First-principles data

r2SCAN+rVV10 run on trigonal CaAs₂O₆ (space group P3̄1m, no. 162) finished: net spin moment = 0.00 μB per atom
r2SCAN run on cubic SnZrPt₂ (space group Fm3̄m, no. 225) finished: net spin moment = 0.00 μB per atom
r2SCAN run on tetragonal Al₂CuAgSe₄ (space group I4̄2m, no. 121) finished: net spin moment = 0.00 μB per atom
r2SCAN run on orthorhombic Sc₂GeSe (space group Cmcm, no. 63) finished: net spin moment = 0.00 μB per atom
r2SCAN run on orthorhombic Sr₂FeC₂N₂ (space group Ibam, no. 72) finished: net spin moment = 0.00 μB per atom
r2SCAN run on tetragonal SnNiZr₁₀Sb₄ (space group I422, no. 97) finished: net spin moment = 0.00 μB per atom
r2SCAN run on spinel cobalt ferrite (space group Fd3̄m, no. 227) finished: net spin moment = 0.97 μB per atom; vs measured: saturation moment per atom 0.529 μB (inverse spinel, extrapolated to 0 K)
r2SCAN run on BaSO4 (space group Pnma) finished: net spin moment = 0.00 μB per atom
r2SCAN run on tetragonal PbLi₂SiS₄ (space group I4̄2m, no. 121) finished: net spin moment = 0.00 μB per atom
r2SCAN run on hexagonal CoCrGe (space group P6₃/mmc, no. 194) finished: net spin moment = 0.00 μB per atom
optB86b-vdW run on Tl2Se3 (space group P21/c) finished: net spin moment = 0.00 μB per atom
r2SCAN run on orthorhombic Ti₃Ge₇O₂₀ (space group Cmmm, no. 65) finished: net spin moment = 0.00 μB per atom